First-principles data

We ran r2SCAN+rVV10 on wurtzite AlN with Gd on 16.7% of the cation sites (stress-free, one quasi-random Al40Gd8N48 cell, uniform polarization reversal through the layered hexagonal structure) (remark: not checked against measurements) and found that its polarisation switching barrier is 266.1 meV per formula unit and its E_reversed − E_initial (dopants fixed in place) is 7.2 meV per formula unit.
We ran r2SCAN+rVV10 on Al–Sc co-doped polar o-phase ZrO2 (Pca2_1) with Al on 3.12% and Sc on 3.12% of cation sites, compensated by vacancies on 1.56% of O sites (stress-free, one quasi-random Zr30AlScO63 cell, uniform polarization reversal with oxygen crossing the cation planes, through Pbcm) (remark: not checked against measurements) and found that its polarisation switching barrier is 116.7 meV per formula unit, its E_reversed − E_initial (dopants fixed in place) is 2.5 meV per formula unit and its spontaneous polarisation along c, taken as half the switched charge is 68.3 μC/cm².
When vacancy-compensated Ba-doped Pca2₁ ZrO2, Ba on 3.12% of cation sites and vacancies on 1.56% of O sites ((001) film at +1% biaxial strain, one quasi-random Zr31BaO63 cell, uniform polarization reversal with the polar and spacer layers swapping roles) is calculated with DFT-r2SCAN (remark: not checked against measurements), the polarisation switching barrier is 28.7 meV per formula unit, the E_reversed − E_initial (dopants fixed in place) is 21.4 meV per formula unit and the spontaneous polarisation along c, taken as half the switched charge is 42.4 μC/cm².
When polar o-Hf0.5Zr0.5O2 co-doped on the cation sublattice with Al (12.5%) and Nb (12.5%) (stress-free, one quasi-random Hf12Zr12Al4Nb4O64 cell, uniform polarization reversal with the polar and spacer layers swapping roles) is calculated with r2SCAN+rVV10 (remark: not checked against measurements), the polarisation switching barrier is 26.0 meV per formula unit, the E_reversed − E_initial (dopants fixed in place) is 8.9 meV per formula unit and the spontaneous polarisation along c, taken as half the switched charge is 37.8 μC/cm².